Simulation summary

r2SCAN+rVV10 run on heteromorphite (Pb7Sb8S19) finished: mean atoms-in-molecules (AIM) basin volume for Pb = 24.9 Å³, mean atoms-in-molecules (AIM) basin volume for Sb = 22.3 Å³, mean atoms-in-molecules (AIM) basin volume for S = 27.2 Å³
r2SCAN meta-GGA run on Ca3MgAl (Cmcm) finished: mean atoms-in-molecules (AIM) basin volume for Ca = 19.0 Å³, mean atoms-in-molecules (AIM) basin volume for Mg = 42.6 Å³, mean atoms-in-molecules (AIM) basin volume for Al = 54.8 Å³
r2SCAN meta-GGA run on Cr2Pd9Au (P4/mmm) finished: mean atoms-in-molecules (AIM) basin volume for Cr = 10.6 Å³, mean atoms-in-molecules (AIM) basin volume for Pd = 15.7 Å³, mean atoms-in-molecules (AIM) basin volume for Au = 17.3 Å³
r2SCAN meta-GGA run on Ag2Au6Zn (P42/mnm) finished: mean atoms-in-molecules (AIM) basin volume for Ag = 15.3 Å³, mean atoms-in-molecules (AIM) basin volume for Au = 18.5 Å³, mean atoms-in-molecules (AIM) basin volume for Zn = 11.8 Å³
r2SCAN meta-GGA run on La5Ir2In2 (Cmce) finished: mean atoms-in-molecules (AIM) basin volume for La = 24.9 Å³, mean atoms-in-molecules (AIM) basin volume for Ir = 29.9 Å³, mean atoms-in-molecules (AIM) basin volume for In = 41.1 Å³
r2SCAN meta-GGA run on Fe5ZnAl2 (I4/mmm) finished: mean atoms-in-molecules (AIM) basin volume for Fe = 14.2 Å³, mean atoms-in-molecules (AIM) basin volume for Zn = 12.3 Å³, mean atoms-in-molecules (AIM) basin volume for Al = 8.1 Å³
r2SCAN meta-GGA run on BaSb2B4O12 (C2/c) finished: mean atoms-in-molecules (AIM) basin volume for Ba = 25.0 Å³, mean atoms-in-molecules (AIM) basin volume for Sb = 8.6 Å³, mean atoms-in-molecules (AIM) basin volume for B = 1.5 Å³, mean atoms-in-molecules (AIM) basin volume for O = 14.7 Å³
r2SCAN+rVV10 run on HgGaAlSe2S2 (C2) finished: mean atoms-in-molecules (AIM) basin volume for Hg = 24.8 Å³, mean atoms-in-molecules (AIM) basin volume for Ga = 13.5 Å³, mean atoms-in-molecules (AIM) basin volume for Al = 5.8 Å³, mean atoms-in-molecules (AIM) basin volume for Se = 32.3 Å³, mean atoms-in-molecules (AIM) basin volume for S = 29.3 Å³
r2SCAN+U run on Ca2NiFeO6 (C2/m) finished: mean atoms-in-molecules (AIM) basin volume for Ca = 11.1 Å³, mean atoms-in-molecules (AIM) basin volume for Ni = 7.0 Å³, mean atoms-in-molecules (AIM) basin volume for Fe = 6.4 Å³, mean atoms-in-molecules (AIM) basin volume for O = 11.4 Å³
r2SCAN meta-GGA run on Ba2LaAg (P4mm) finished: mean atoms-in-molecules (AIM) basin volume for Ba = 46.0 Å³, mean atoms-in-molecules (AIM) basin volume for La = 39.9 Å³, mean atoms-in-molecules (AIM) basin volume for Ag = 40.0 Å³
r2SCAN+U+rVV10 run on CoRe2O8·4H2O (P-1) finished: mean atoms-in-molecules (AIM) basin volume for Co = 9.1 Å³, mean atoms-in-molecules (AIM) basin volume for Re = 11.2 Å³, mean atoms-in-molecules (AIM) basin volume for O = 17.0 Å³, mean atoms-in-molecules (AIM) basin volume for H = 1.8 Å³
r2SCAN meta-GGA run on Ca2Ni3ZnSi4 (P-4m2) finished: mean atoms-in-molecules (AIM) basin volume for Ca = 12.5 Å³, mean atoms-in-molecules (AIM) basin volume for Ni = 15.7 Å³, mean atoms-in-molecules (AIM) basin volume for Zn = 14.4 Å³, mean atoms-in-molecules (AIM) basin volume for Si = 17.0 Å³
r2SCAN meta-GGA run on PrCr4Al8 (I4/mmm) finished: mean atoms-in-molecules (AIM) basin volume for Pr = 20.7 Å³, mean atoms-in-molecules (AIM) basin volume for Cr = 16.5 Å³, mean atoms-in-molecules (AIM) basin volume for Al = 16.2 Å³
r2SCAN meta-GGA run on Ni2Se3 (P-31c) finished: mean atoms-in-molecules (AIM) basin volume for Ni = 10.6 Å³, mean atoms-in-molecules (AIM) basin volume for Se = 22.3 Å³
r2SCAN meta-GGA run on Ru2ZrGa (P4/mmm) finished: mean atoms-in-molecules (AIM) basin volume for Ru = 18.5 Å³, mean atoms-in-molecules (AIM) basin volume for Zr = 12.4 Å³, mean atoms-in-molecules (AIM) basin volume for Ga = 12.3 Å³
r2SCAN meta-GGA run on YSc2Zr (Amm2) finished: mean atoms-in-molecules (AIM) basin volume for Y = 22.6 Å³, mean atoms-in-molecules (AIM) basin volume for Sc = 20.2 Å³, mean atoms-in-molecules (AIM) basin volume for Zr = 41.1 Å³
r2SCAN meta-GGA run on Sr6Pt(CN2)2N3 (P21212) finished: mean atoms-in-molecules (AIM) basin volume for Sr = 18.3 Å³, mean atoms-in-molecules (AIM) basin volume for Pt = 29.0 Å³, mean atoms-in-molecules (AIM) basin volume for C = 6.3 Å³, mean atoms-in-molecules (AIM) basin volume for N = 18.6 Å³
r2SCAN meta-GGA run on Hg2Os2O7 (Fd-3m) finished: mean atoms-in-molecules (AIM) basin volume for Hg = 17.9 Å³, mean atoms-in-molecules (AIM) basin volume for Os = 10.6 Å³, mean atoms-in-molecules (AIM) basin volume for O = 11.3 Å³
r2SCAN meta-GGA run on Ba3SrPt3 (R-3) finished: mean atoms-in-molecules (AIM) basin volume for Ba = 32.3 Å³, mean atoms-in-molecules (AIM) basin volume for Sr = 20.9 Å³, mean atoms-in-molecules (AIM) basin volume for Pt = 40.2 Å³
r2SCAN meta-GGA run on Sr(OH)I (strontium hydroxide iodide) (Pnma) finished: mean atoms-in-molecules (AIM) basin volume for Sr = 19.3 Å³, mean atoms-in-molecules (AIM) basin volume for O = 17.5 Å³, mean atoms-in-molecules (AIM) basin volume for H = 3.1 Å³, mean atoms-in-molecules (AIM) basin volume for I = 49.4 Å³
r2SCAN+rVV10 run on AlPTe4 (P-42c) finished: mean atoms-in-molecules (AIM) basin volume for Al = 7.8 Å³, mean atoms-in-molecules (AIM) basin volume for P = 21.2 Å³, mean atoms-in-molecules (AIM) basin volume for Te = 44.4 Å³
r2SCAN+rVV10 run on FrSnBr3 (Pm-3m) finished: mean atoms-in-molecules (AIM) basin volume for Fr = 47.4 Å³, mean atoms-in-molecules (AIM) basin volume for Sn = 21.9 Å³, mean atoms-in-molecules (AIM) basin volume for Br = 41.1 Å³
r2SCAN meta-GGA run on AgZn4In (F-43m) finished: mean atoms-in-molecules (AIM) basin volume for Ag = 19.4 Å³, mean atoms-in-molecules (AIM) basin volume for Zn = 14.7 Å³, mean atoms-in-molecules (AIM) basin volume for In = 20.3 Å³
r2SCAN meta-GGA run on CaMgAu2Zn2 (P-3m1) finished: mean atoms-in-molecules (AIM) basin volume for Ca = 14.2 Å³, mean atoms-in-molecules (AIM) basin volume for Mg = 6.2 Å³, mean atoms-in-molecules (AIM) basin volume for Au = 30.8 Å³, mean atoms-in-molecules (AIM) basin volume for Zn = 17.6 Å³